fluorite CdF2(111) surface (Fm-3m), film 9.5 angstroms in thickness; PBE; surface energy 0.32 J/m2
eta-AuSn4 (Ccce), (010) surface, 11.8 Å film; PBEsol; surface energy 0.46 J/m2